Q: What does DFT-HSE06 give for RuMn<sub>4</sub>Nb<sub>5</sub> in P4/mmm?
A: The calculated electronic band gap is 0.00 eV.